{"formula": "CdZn5Te3Se3", "sg": "Cm", "xc": "PET-OMAD-S (machine-learned potential)", "bulk modulus [GPa]": 53}
{"formula": "TiHfN", "sg": "Cmmm", "xc": "MACE-MPA-0 (machine-learned potential)", "bulk modulus [GPa]": 210}
{"formula": "CdZn2Sb2P4", "sg": "P-42m", "xc": "PBE", "bulk modulus [GPa]": 53}
{"formula": "MnSnO3", "sg": "R3c", "xc": "rigid-ion Morse (force field)", "remark": "not the ground state", "bulk modulus [GPa]": 166, "expt.": "MnSnO3 (perovskite, Pnma): bulk modulus 196 GPa (high-pressure phase, extrapolated to zero pressure, diamond-anvil powder XRD)"}
{"formula": "ordered Cd0.4Zn0.6S0.6Se0.4", "sg": "R3m", "xc": "MACE-MPA-0+D3(BJ) (machine-learned potential)", "bulk modulus [GPa]": 63}
{"formula": "ZrSnHf4O12", "sg": "I222", "xc": "SevenNet-l3i5 (machine-learned potential)", "bulk modulus [GPa]": 62}
{"formula": "MgBaNa2PNO8", "sg": "P3", "xc": "MACE-MPA-0+D3(BJ) (machine-learned potential)", "bulk modulus [GPa]": 73}
{"formula": "Sn3ZrC4", "sg": "P-43m", "xc": "PBE", "bulk modulus [GPa]": 120}
{"formula": "ordered K0.75Na0.25H", "sg": "Pm-3m", "xc": "PBEsol+D3", "bulk modulus [GPa]": 16}
{"formula": "ordered Li0.5Na1.5O", "sg": "Ibam", "xc": "PBE", "bulk modulus [GPa]": 35}
{"formula": "CuAg2Co", "sg": "P4mm", "xc": "MACE-MPA-0 (machine-learned potential)", "bulk modulus [GPa]": 109}
{"formula": "CoMgF4", "sg": "Cmmm", "xc": "PBEsol", "bulk modulus [GPa]": 104}
{"formula": "InGaAl2O6", "sg": "R3", "xc": "SevenNet-l3i5+D3(BJ) (machine-learned potential)", "bulk modulus [GPa]": 200}
{"formula": "ordered MgSi0.5Ge0.5O3", "sg": "Cm", "xc": "rigid-ion Morse (force field)", "bulk modulus [GPa]": 133}
{"formula": "Ge3Si3N8", "sg": "R-3m", "xc": "SevenNet-0 (machine-learned potential)", "bulk modulus [GPa]": 267}
{"formula": "VZr2N3", "sg": "P-3m1", "xc": "PET-OMat-S (machine-learned potential)", "bulk modulus [GPa]": 235}
{"formula": "SnZrS4", "sg": "Imma", "xc": "MACE-MPA-0+D3(BJ) (machine-learned potential)", "bulk modulus [GPa]": 51}
{"formula": "Cd12Se9Te2S", "sg": "Cm", "xc": "Stillinger-Weber (force field)", "bulk modulus [GPa]": 52}
{"formula": "TiSi2C3", "sg": "P63mc", "xc": "PET-OMat-S (machine-learned potential)", "bulk modulus [GPa]": 184}
{"formula": "ordered Ba0.5Sr0.5", "sg": "Pm-3m", "xc": "revPBE", "bulk modulus [GPa]": 19}
{"formula": "CrFeNi4S8", "sg": "F-43m", "xc": "SevenNet-l3i5 (machine-learned potential)", "bulk modulus [GPa]": 114}
{"formula": "InCu2Sb", "sg": "P-6m2", "xc": "PBE", "bulk modulus [GPa]": 77}
{"formula": "TiZr2Si3O12", "sg": "P2", "xc": "MACE-MPA-0 (machine-learned potential)", "bulk modulus [GPa]": 55}
{"formula": "ordered Sn0.0625Ge0.0625Si0.875", "sg": "Cm", "xc": "PET-OMat-S (machine-learned potential)", "bulk modulus [GPa]": 80}
{"formula": "ordered In1.5Ga0.5NAs", "sg": "Pm", "xc": "SevenNet-l3i5 (machine-learned potential)", "bulk modulus [GPa]": 65}
{"formula": "BiGaFeMn", "sg": "Pmn21", "xc": "MACE-MPA-0 (machine-learned potential)", "bulk modulus [GPa]": 58}
{"formula": "TiRuIrAl", "sg": "P4mm", "xc": "PBEsol", "bulk modulus [GPa]": 239}
{"formula": "MgMn3C", "sg": "Pm-3m", "xc": "r²SCAN", "remark": "doubtful", "bulk modulus [GPa]": 87}
{"formula": "cadmium zirconate", "sg": "R32", "xc": "MACE-MPA-0 (machine-learned potential)", "bulk modulus [GPa]": 129}
{"formula": "SnGe2N4", "sg": "P21/m", "xc": "PET-OMAD-S (machine-learned potential)", "bulk modulus [GPa]": 157}
{"formula": "Mg3CdO4", "sg": "P-43m", "xc": "PBE+D3(BJ)", "bulk modulus [GPa]": 116}
{"formula": "ordered Na0.75Li0.25H2N", "sg": "C2", "xc": "PET-OMAD-S (machine-learned potential)", "bulk modulus [GPa]": 14}